Calculated properties

InGaZnO₄ (amorphous), O atom (bonded to 4 Zn; 3.19 Å from the defect) at an O vacancy with one H 3.5 Å away (charge -1; as H on metal; the missing O was bonded to 3 In and 1 Zn; the metals nearest to the vacant site are Zn at 1.5 Å, Zn at 1.7 Å, Zn at 1.8 Å, Zn at 2.4 Å and Zn at 3.2 Å); HSE06 on r²SCAN geometries (remark: such values missed their lab check; a learned potential made the glass; metals trap two of the electrons, and in HSE06 such forms are almost never as stable as charge +1; includes a lasting rearrangement of the glass); ¹⁷O quadrupole coupling C_Q (eQV_zz/h): 0.95 MHz
ScF₃(100) slab at its fivefold-coordinated site, ligand transfer F* + AlCl(CH3)2 → Cl* + AlF(CH3)2, which hands Cl to a top Sc atom (originally bonded to 5 F; already with 2 Cl in place of as many F), in-plane supercell area: 1.62 nm2; RPBE//r²SCAN+rVV10 (remark: not checked against measurements); initial-state adsorption energy E_ads (negative values indicate binding): -0.96 eV
Ge(111) with one F bonded to every outermost Ge atom, etch step (*Ge)2GeF2 + HCl(g) → (*Ge)GeClF2 + *GeH (HCl breaking the Ge-Ge back bond; once the site has reacted with 1 F2), in-plane supercell area: 1.25 nm2; RPBE//r²SCAN+rVV10 (remark: not checked against measurements; an adsorbed atom starts beneath the surface); initial-state adsorption energy E_ads (negative values indicate binding): 0.19 eV; best-site reaction energy, ΔE_r, with the separated reactants as the zero of energy: 0.30 eV
[Y(C₂H₅O₇P₂)(H₂O)₆]⁰(aq), square antiprismatic, singlet, ligand bound by 2 phosphoryl O, protonated at alcohol O and phosphoryl O; ligand, in any protonation state: 1-hydroxyethane-1,1-diphosphonate; B3LYP-D4/C-PCM with no outer waters; largest harmonic wavenumber: 3846 cm^-1